r2SCAN+U run on VInCuO5 [P2_1/c] finished: distance to the convex hull = 1 meV per atom, crystallographic density D_x = 5.17 g/cm^3
r2SCAN run on ZnRh6Mn [P4/mmm] finished: V/N = 13.7 Å3/atom
r2SCAN run on InSe2 [Cmcm] finished: plasma frequency = 3.23 eV, rms Fermi velocity ⟨v_F²⟩^(1/2) = 7.80 ×10⁵ m/s, product of electrical resistivity ρ and carrier mean free path λ = 44.3 ×10⁻¹⁶ Ω m², plasma frequency along the direction where it is lowest = 0.75 eV, largest principal value of ω_p = 5.35 eV, ρλ product along the best axis = 18.5 ×10⁻¹⁶ Ω m²
r2SCAN run on GaRh [P2_13] finished: small-sphere absorption in water over the 400–700 nm range = 17 μm²/μm³, small-sphere absorption in water over the 700–1350 nm range = 4.2 μm²/μm³